Simulation summary

Task: estimate the r²SCAN result for La3Pd4Ga2 (space group C2/m).
Answer: elastic constant (C11) 113 GPa, elastic constant (C12) 73.8 GPa, elastic constant (C13) 65.1 GPa, elastic constant (C22) 139 GPa, elastic constant (C23) 72.5 GPa and elastic constant (C33) 110 GPa

Q: What does r²SCAN+U give for NaBi2FeO6 (space group R3)?
A: The elastic constant (C15) is 12.5 GPa.

Task: estimate the r²SCAN result for La2Pt4ZnGa3 (space group P-4m2) (remark: elastically unstable).
Answer: elastic constant (C11) 131 GPa, elastic constant (C12) 98.8 GPa, elastic constant (C13) 118 GPa, elastic constant (C33) 161 GPa, elastic constant (C44) 44.4 GPa and elastic constant (C66) -19.1 GPa

Task: estimate the r²SCAN result for Mg6AlSn (space group P4/mmm).
Answer: elastic constant (C11) 87.0 GPa, elastic constant (C12) 27.3 GPa, elastic constant (C13) 28.1 GPa, elastic constant (C33) 87.9 GPa, elastic constant (C44) 26.4 GPa and elastic constant (C66) 27.3 GPa

Q: What does r²SCAN give for BiCuS (space group P1)?
A: The elastic constant (C45) is -0.3 GPa, the elastic constant (C46) is -0.1 GPa and the elastic constant (C56) is 4.1 GPa.

Q: What does r²SCAN+rVV10 give for ordered Hf0.5Ti0.5Se2 (space group P2/m)?
A: The elastic constant (C46) is -3.6 GPa.

Task: estimate the r²SCAN result for HfIn2Ga (space group I4/mmm).
Answer: elastic constant (C11) 160 GPa, elastic constant (C12) 90.9 GPa, elastic constant (C13) 49.5 GPa, elastic constant (C33) 171 GPa, elastic constant (C44) 63.6 GPa and elastic constant (C66) 90.9 GPa

Task: estimate the r²SCAN+rVV10 result for TaP4S5Cl5 (space group P-1).
Answer: elastic constant (C45) 0.3 GPa, elastic constant (C46) 0.2 GPa and elastic constant (C56) 0.3 GPa